Calculated properties

LDA run on orthorhombic Hf4CN (Cmmm), (010) surface plane, d_slab = 3.8 Å finished: D(E) averaged from about 0.2 eV below to about 0.2 eV above EF = 0.928 states/eV per atom
HSE06 run on tetragonal CaLa2ThN4 (I4/mmm), (100) surface plane, d_slab = 5.1 Å finished: surface energy per unit area = 0.58 J m-2
HSE06 run on BaPdGe2 (R-3m) finished: D(E) averaged from about 0.2 eV below to about 0.2 eV above EF = 0.302 states/eV per atom, mean carrier speed at the Fermi energy = 6.489 10⁵ m/s
r2SCAN run on MgHg2Se3 (Cm) finished: mean bond length at the Se site for 4-fold coordination = 2.644 Å
LDA run on tetragonal VFeNiZn3 (I4/mmm) (remark: doubtful: it includes the strain energy of another functional's geometry) finished: formation energy referenced to the P4/mmm phases of VNi2Zn3 and VFe2Zn3 = 69.02 meV atom⁻¹
r2SCAN run on hexagonal BaAlGaO4 (P6_3) finished: electron band mass = 0.43 m_0
PBEsol run on La2AgSi (P21/m), (010) surface, 4.4 Å film finished: surface energy per unit area = 0.92 J m-2
r²SCAN+SOC run on orthorhombic Si7GeSn6 (Imm2), neutral Sn-on-Si antisite defect (site 5 of 7), pure-element reservoirs, 28-atom supercell (remark: doubtful: it includes the strain energy of another functional's geometry) finished: formation energy = 0.09 eV